DFT results

We ran PET-OMat-S (machine-learned potential) on trigonal Co2Fe7 (space group P-3m1) (+0.5% (0001) biaxial strain) and found that its strain energy per atom is 0.630 meV per atom and its average in-plane stress (tensile positive) is 1.785 GPa. When triclinic C7H6ClNO4S (space group P-1) (-0.5% [001] uniaxial strain) is calculated with PET-OMat-S+D3(BJ) (machine-learned potential), the strain energy per atom is -0.006 meV per atom and the σ_uniaxial (tensile > 0) is -0.036 GPa. We ran DFT-PBEsol on FeSi-type CoSi (+1.5% (110) biaxial strain) and found that its strain energy per atom is 6.351 meV per atom and its average in-plane stress (tensile positive) is 6.377 GPa. When α-O3SiSr (space group C2/c) (+1.2% [010] uniaxial strain) is calculated with PET-OMat-S (machine-learned potential), the strain energy per atom is 0.529 meV per atom and the σ_uniaxial (tensile > 0) is 0.911 GPa. When Mg6SeS2Te3 (space group P31m) (+1% biaxial strain in the (0001) plane, other dimensions held) is calculated with DFT-r2SCAN, the strain energy per atom is 1.763 meV per atom and the average in-plane stress (tensile positive) is 1.001 GPa. We ran DFT-r2SCAN on Mn2Fe3Co2 (space group Cm) (+1.8% shear strain between [010] and [001]) (remark: doubtful) and found that its strain energy per atom is 1.018 meV per atom and its shear stress is 1.472 GPa. We ran PET-OMat-S+D3(BJ) (machine-learned potential) on 21R-CSi (+4.5% [1-100]/[0001] shear strain) and found that its strain energy per atom is 10.49 meV per atom and its shear stress is 7.296 GPa. We ran DFT-r2SCAN on GaSc2N3 (space group Cmcm) (+3% biaxial strain in the (100) plane) and found that its strain energy per atom is 17.76 meV per atom and its average in-plane stress (tensile positive) is 7.643 GPa. When monoclinic Hf4N3 (space group C2/m) (-3% biaxial (001) strain at constant perpendicular cell length) is calculated with PET-OMAD-S (machine-learned potential), the strain energy per atom is 39.14 meV per atom and the average in-plane stress (tensile positive) is -17.50 GPa. We ran DFT (LDA) on beta-HgS (space group F-43m) (+3.6% uniaxial strain along [110]) and found that its strain energy per atom is 4.401 meV per atom and its σ_uniaxial (tensile > 0) is 1.686 GPa. We ran PET-MAD-S 1.6+D3(BJ) (machine-learned potential) on monoclinic AlBr12In3 (space group C2) (+2.4% biaxial (100) strain at constant perpendicular cell length) and found that its strain energy per atom is 5.971 meV per atom and its average in-plane stress (tensile positive) is 1.260 GPa. We ran PBEsol+D3(BJ) on orthorhombic Ca2O4Sn (space group Pbam) (-1.5% (010) biaxial strain) and found that its strain energy per atom is 4.477 meV per atom and its average in-plane stress (tensile positive) is -3.804 GPa.